Computed values

crystal; symmetry; system; theory; remark; result
ordered Cs0.5Rb0.5AgCdSe2; P-4m2; 1:1 superlattice; MACE-MPA-0+D3(BJ) (machine-learned potential); -; "polycrystalline shear modulus in the Voigt-Reuss-Hill approximation 12.58 GPa; E_Hill 32.45 GPa; ν_H 0.290; polycrystalline longitudinal sound velocity 2.702 km/s; transverse acoustic velocity v_T in polycrystalline form 1.469 km/s; θ_D from the mean sound velocity 161.1 K"
FrKAu2Te2; P-3m1; -; DFT-r2SCAN; -; "polycrystalline shear modulus in the Voigt-Reuss-Hill approximation 14.20 GPa; E_Hill 36.93 GPa; c11 73.78 GPa; c12 45.51 GPa; c13 11.63 GPa; c33 32.92 GPa"
Sr3Ca3SeTeS4; C2; 2:2 superlattice; PET-OMat-S (machine-learned potential); -; "polycrystalline shear modulus in the Voigt-Reuss-Hill approximation 30.58 GPa; E_Hill 75.18 GPa; ν_H 0.229; polycrystalline longitudinal sound velocity 4.928 km/s; transverse acoustic velocity v_T in polycrystalline form 2.921 km/s; θ_D from the mean sound velocity 318.3 K"
Sc4RuCo; I422; -; PET-OMat-S (machine-learned potential); -; "polycrystalline shear modulus in the Voigt-Reuss-Hill approximation 20.94 GPa; E_Hill 58.14 GPa; c11 125.7 GPa; c12 82.06 GPa; c13 52.25 GPa; c33 153.5 GPa"
Ti4Sn2CP; P-6m2; 2:2 superlattice; PET-OMat-S (machine-learned potential); -; "polycrystalline shear modulus in the Voigt-Reuss-Hill approximation 69.10 GPa; E_Hill 173.9 GPa; ν_H 0.258; polycrystalline longitudinal sound velocity 5.982 km/s; transverse acoustic velocity v_T in polycrystalline form 3.414 km/s; θ_D from the mean sound velocity 443.5 K"
Ti2CuAl2; I4mm; -; EAM (force field); doubtful: it relaxed to a cell whose proportions differ from the given one's by over 8%; "polycrystalline shear modulus in the Voigt-Reuss-Hill approximation 28.71 GPa; E_Hill 76.33 GPa; c11 139.7 GPa; c12 43.35 GPa; c13 63.04 GPa; c33 75.92 GPa"
TiCo2As2; P-3m1; -; SevenNet-l3i5 (machine-learned potential); -; "polycrystalline shear modulus in the Voigt-Reuss-Hill approximation 29.40 GPa; E_Hill 81.51 GPa; c11 199.1 GPa; c12 132.6 GPa; c13 70.07 GPa; c33 158.3 GPa"
nickel disilicide; Fm-3m; -; SevenNet-0 (machine-learned potential); -; "polycrystalline shear modulus in the Voigt-Reuss-Hill approximation 22.49 GPa; E_Hill 64.24 GPa; c11 167.4 GPa; c12 139.5 GPa; c44 30.95 GPa; ν_H 0.428"
ordered CdSe0.5S0.5; P3m1; 3:3 superlattice; PET-OMAD-S (machine-learned potential); -; "polycrystalline shear modulus in the Voigt-Reuss-Hill approximation 15.74 GPa; E_Hill 43.11 GPa; ν_H 0.370; polycrystalline longitudinal sound velocity 3.798 km/s; transverse acoustic velocity v_T in polycrystalline form 1.727 km/s; θ_D from the mean sound velocity 194.6 K"
SrRhNiBiSb; Pma2; 2:2 superlattice; SevenNet-l3i5 (machine-learned potential); -; "polycrystalline shear modulus in the Voigt-Reuss-Hill approximation 16.63 GPa; E_Hill 46.18 GPa; ν_H 0.389; polycrystalline longitudinal sound velocity 3.295 km/s; transverse acoustic velocity v_T in polycrystalline form 1.406 km/s; θ_D from the mean sound velocity 166.6 K"
GdLuCu2Si2; P-3m1; 1:1 superlattice; MACE-MPA-0 (machine-learned potential); -; "polycrystalline shear modulus in the Voigt-Reuss-Hill approximation 53.16 GPa; E_Hill 132.6 GPa; highest zone-center phonon frequency of the computed cell 296.1 cm⁻¹; ν_H 0.247; polycrystalline longitudinal sound velocity 4.507 km/s; transverse acoustic velocity v_T in polycrystalline form 2.611 km/s"
SrPbBr; R-3m; -; SevenNet-l3i5 (machine-learned potential); -; "polycrystalline shear modulus in the Voigt-Reuss-Hill approximation 5.26 GPa; E_Hill 14.81 GPa; c11 39.92 GPa; c12 31.80 GPa; c13 22.02 GPa; c33 25.43 GPa"
ordered TiMg0.5Zn0.5Ga; P-3m1; 2:2 superlattice; PET-MAD-S 1.6 (machine-learned potential); -; "polycrystalline shear modulus in the Voigt-Reuss-Hill approximation 58.54 GPa; E_Hill 145.1 GPa; ν_H 0.239; polycrystalline longitudinal sound velocity 5.529 km/s; transverse acoustic velocity v_T in polycrystalline form 3.237 km/s; θ_D from the mean sound velocity 423.2 K"
FeCoC; P2/m; 1:1 superlattice; PET-OMat-S (machine-learned potential); -; "polycrystalline shear modulus in the Voigt-Reuss-Hill approximation 97.02 GPa; E_Hill 255.3 GPa; highest zone-center phonon frequency of the computed cell 683.0 cm⁻¹; ν_H 0.316; polycrystalline longitudinal sound velocity 6.915 km/s; transverse acoustic velocity v_T in polycrystalline form 3.587 km/s"
Zr2PtCo3Si2Ge2; Pm; 2:2 superlattice; MACE-MPA-0 (machine-learned potential); -; "polycrystalline shear modulus in the Voigt-Reuss-Hill approximation 57.62 GPa; E_Hill 156.0 GPa; ν_H 0.354; polycrystalline longitudinal sound velocity 5.481 km/s; transverse acoustic velocity v_T in polycrystalline form 2.608 km/s; θ_D from the mean sound velocity 355.6 K"
NiPtCu6; P4/nmm; 2:2 superlattice; EAM (force field); -; "polycrystalline shear modulus in the Voigt-Reuss-Hill approximation 57.63 GPa; E_Hill 152.4 GPa; ν_H 0.322; polycrystalline longitudinal sound velocity 4.414 km/s; transverse acoustic velocity v_T in polycrystalline form 2.260 km/s; θ_D from the mean sound velocity 332.2 K"